Q: What does r2SCAN+rVV10 give for Sn$_3$IrS$_8$ in R$\bar{3}$m?
A: The colour parameter L* is 58, the CIELAB a* is 2, the CIE 1976 b* coordinate is -7 and the C* (CIELAB color) is 7.

Q: What does r2SCAN give for SrLaAg$_4$ in Immm?
A: The colour parameter L* is 83, the CIELAB a* is -2, the CIE 1976 b* coordinate is 13 and the C* (CIELAB color) is 13.

Q: What does r2SCAN give for Mg$_5$RhPd$_6$ in Immm?
A: The colour parameter L* is 84, the CIELAB a* is 0.00, the CIE 1976 b* coordinate is 4 and the C* (CIELAB color) is 4.

Q: What does r2SCAN give for Ti$_4$SnBiN$_2$ in P$\bar{6}$m2?
A: The colour parameter L* is 78, the CIELAB a* is 3, the CIE 1976 b* coordinate is 2 and the C* (CIELAB color) is 4.

Task: estimate the r2SCAN result for ScIn$_2$Sn in P4/mmm.
Answer: colour parameter L* 86, CIELAB a* 0.00, CIE 1976 b* coordinate 4 and C* (CIELAB color) 4

Q: What does r2SCAN give for Ti$_3$MnRh$_2$Al$_3$ in P$\bar{6}$2m?
A: The colour parameter L* is 80, the CIELAB a* is -1, the CIE 1976 b* coordinate is 4 and the C* (CIELAB color) is 5.

Task: estimate the r2SCAN result for ScRuIn in Cmcm.
Answer: colour parameter L* 78, CIELAB a* -3, CIE 1976 b* coordinate 1 and C* (CIELAB color) 3

Q: What does r2SCAN give for La2PdAg3Sn4 in P-4m2?
A: The colour parameter L* is 78, the CIELAB a* is 1, the CIE 1976 b* coordinate is 4 and the C* (CIELAB color) is 4.

Q: What does r2SCAN give for Sr$_3$Ga$_4$ in Immm?
A: The colour parameter L* is 74, the CIELAB a* is 3, the CIE 1976 b* coordinate is 4 and the C* (CIELAB color) is 5.

Task: estimate the r2SCAN result for CaAg$_5$Sn$_2$ in Immm.
Answer: colour parameter L* 82, CIELAB a* 0.00, CIE 1976 b* coordinate 13 and C* (CIELAB color) 13

Task: estimate the r2SCAN result for MgAg$_5$Ga$_6$ in C2/m.
Answer: colour parameter L* 88, CIELAB a* 2, CIE 1976 b* coordinate 0.00 and C* (CIELAB color) 2

Task: estimate the r2SCAN result for Pd$_6$AuSb in P4/mmm.
Answer: colour parameter L* 81, CIELAB a* 3, CIE 1976 b* coordinate 1 and C* (CIELAB color) 3

Q: What does r2SCAN give for Ni$_2$PtZn in P4/mmm?
A: The colour parameter L* is 83, the CIELAB a* is 1, the CIE 1976 b* coordinate is 0.00 and the C* (CIELAB color) is 1.

Task: estimate the r2SCAN result for Sr$_2$Au$_4$Zn$_3$Ga in P$\bar{4}$m2.
Answer: colour parameter L* 88, CIELAB a* 0.00, CIE 1976 b* coordinate 1 and C* (CIELAB color) 1

Task: estimate the r2SCAN result for CaAu$_2$InGa in P4/nmm.
Answer: colour parameter L* 89, CIELAB a* -4, CIE 1976 b* coordinate 11 and C* (CIELAB color) 12

Q: What does r2SCAN give for MnNiCuIn in F$\bar{4}$3m?
A: The colour parameter L* is 73, the CIELAB a* is 7, the CIE 1976 b* coordinate is 2 and the C* (CIELAB color) is 7.